According to r2SCAN+D3(BJ)-ATM, rhombohedral Ba-Pd-Ag compound Ba3Pd2Ag7 (R-3m, No. 166) has a formation energy from the elements of -0.23 eV per atom.